Computed values

Task: estimate the r2SCAN meta-GGA result for NaTl2GdF6 (I4/m).
Answer: sizes of spin moments (with spin-orbit coupling, Gd) 6.81 μB and net spin moment (with spin-orbit coupling) 6.97 μB per formula unit

Q: What does r2SCAN meta-GGA give for MgRuZn3 (P2/m)?
A: The states at the Fermi level per eV per atom of its element (Ru 4d) is 1.03 and the states at the Fermi level per eV per atom of its element (Zn 3d) is 0.009.

Q: What does r2SCAN meta-GGA give for BaCaMgF6 (P-31c)?
A: The nearest neighbours (Mg–F) is 2.00 Å, the nearest neighbours (Ca–F) is 2.24 Å and the nearest neighbours (Ba–F) is 2.62 Å.

Task: estimate the r2SCAN meta-GGA result for V4Rh3Ir2 (C2/m).
Answer: states at Fermi level with spin-orbit coupling 0.79 per eV per atom and cohesive energy with spin-orbit coupling 5.68 eV/atom

Q: What does r2SCAN+U give for LiAgNiF4 (Imma)?
A: The field gradient Vzz (Li) is 0.21 ×10²¹ V/m², the field gradient's asymmetry (Li) is 0.37, the quadrupole coupling size (Li) is 0.204 MHz, the highest NQR line (Li) is 0.104 MHz, the field gradient Vzz (Ag) is 6.72 ×10²¹ V/m² and the field gradient's asymmetry (Ag) is 0.04.

Q: What does r2SCAN+rVV10 give for monoclinic C₅H₁₃Cl₃N₂Zn (P2₁, #4)?
A: The elastic constant (C11) is 19.1 GPa, the elastic constant (C12) is 5.6 GPa, the elastic constant (C13) is 13.1 GPa, the elastic constant (C22) is 35.2 GPa, the elastic constant (C23) is 12.2 GPa and the elastic constant (C33) is 27.9 GPa.

Task: estimate the r2SCAN+rVV10 result for rhombohedral TlNdTe₂ (R-3m, #166).
Answer: electrons per atom (filled shells, Tl 6s) 1.9, band centre from the valence band top (filled shells, Tl 6s) -5.27 eV, electrons per atom (filled shells, Tl 6p) 1.0, electrons per atom (filled shells, Nd 5d) 1.9, electrons per atom (filled shells, Te 5s) 1.7 and band centre from the valence band top (filled shells, Te 5s) -11.05 eV

Q: What does r2SCAN meta-GGA give for Ti5WRu6 (Immm)?
A: The interband ε2 (0.5 eV) is 71, the interband ε2 (0.75 eV) is 40, the interband ε2 (1 eV) is 23, the interband ε2 (1.25 eV) is 20, the interband ε2 (1.5 eV) is 23 and the interband ε2 (2 eV) is 34.

Task: estimate the r2SCAN meta-GGA result for Rb2PoTe3O12 (R-3m).
Answer: energy above hull 0.0 meV/atom, cohesive energy 3.78 eV/atom, density 5.58 g/cm³ and formation energy with spin-orbit coupling -1.247 eV/atom

Task: estimate the r2SCAN+rVV10 result for monoclinic Ba₆Ge₂NH (P2₁/c, #14).
Answer: quadrupole coupling size (N) 0.113 MHz, highest NQR line (N) 0.101 MHz, field gradient Vzz (H) 0.008 ×10²¹ V/m², field gradient's asymmetry (H) 0.61, quadrupole coupling size (H) 0.0006 MHz and highest NQR line (H) 0.0005 MHz

Task: estimate the r2SCAN meta-GGA result for MgRh2Zn3Si2 (P3m1).
Answer: nearest neighbours (Rh–Si) 2.34 Å, nearest neighbours (Zn–Zn) 2.64 Å, nearest neighbours (Zn–Si) 2.69 Å and nearest neighbours (Mg–Zn) 2.71 Å

Q: What does r2SCAN shifted to the HSE06 gap give for Rb3K3HgF8 (R-3m)?
A: The onset of direct absorption at 1 per μm is 6.36 eV, the calculated onset above band gap is 1.17 eV, the onset of direct absorption at 10 per μm is 6.65 eV, the direct absorption at 589 nm is 0.00 per μm and the efficiency of an ideal solar cell 0.5 μm thick by direct absorption is 0.0 %.